DFT results

r2SCAN+rVV10 predicts that a Cl atom (bonded to Ge of the surface) of reacted SiCl4 (split into Cl3Si (on Ge) and Cl (on Ge)) on bare Ge(100), with buckled dimers (p(2×2)) (coverage 0.78 per nm²) (remark: other products may be lower) has a chlorine–germanium bond distance to the surface of 2.19 Å and a height relative to the topmost heavy atom of the surface before adsorption of 1.6 Å.